Calculated properties

SevenNet-l3i5 (machine-learned potential) gives RuPt2Ni3Si3 (ruthenium platinum nickel silicide) in Amm2, orthorhombic a lowest zone-centre optic mode frequency (negative when imaginary) of 78.32 cm-1.
MACE-MPA-0 (machine-learned potential) gives intermetallic RuCoAl2 in P4/mmm, tetragonal (shear strain of +4.5% between the [110] and [001] directions) a lowest zone-centre optic mode frequency (negative when imaginary) of 164.8 cm-1.
SevenNet-l3i5 (machine-learned potential) gives W3TeO12 in Pmm2 a lowest zone-centre optic mode frequency (negative when imaginary) of -82.09 cm-1.
GGA-PBEsol gives cubic perovskite AlLaO3 a lowest zone-centre optic mode frequency (negative when imaginary) of 150.7 cm-1.
GFN1-xTB (tight binding) gives Si4GeSn3 in P2 a lowest zone-centre optic mode frequency (negative when imaginary) of 29.53 cm-1.
PET-OMAD-S (machine-learned potential) predicts that GaB12C2 in R-3m, rhombohedral has a lowest zone-centre optic mode frequency (negative when imaginary) of 72.41 cm-1.
MACE-MPA-0 (machine-learned potential) gives SnCdZnO3 (tin cadmium zinc oxide) in Imm2, orthorhombic a lowest zone-centre optic mode frequency (negative when imaginary) of -58.52 cm-1.
MACE-MPA-0 (machine-learned potential) predicts that Sn3SrNb2O9 (tin strontium niobium oxide) in P-3m1, trigonal has a lowest zone-centre optic mode frequency (negative when imaginary) of -173.9 cm-1.
MACE-MPA-0 (machine-learned potential) gives anti-NiAs-type NbN (uniaxial strain ∥ [0001]: +3%, transverse dimensions constant) a lowest zone-centre optic mode frequency (negative when imaginary) of 167.2 cm-1.
PET-OMat-S (machine-learned potential) gives MgCo3O4 (magnesium cobalt oxide) in Amm2, orthorhombic (remark: not the ground state) a lowest zone-centre optic mode frequency (negative when imaginary) of 62.40 cm-1.
PET-OMat-S (machine-learned potential) predicts that In2AuSb3 (indium gold antimonide) in Imm2, orthorhombic has a lowest zone-centre optic mode frequency (negative when imaginary) of 30.60 cm-1.
GGA-PBE gives Ga3SbN4 in P-43m, cubic a lowest zone-centre optic mode frequency (negative when imaginary) of 103.4 cm-1.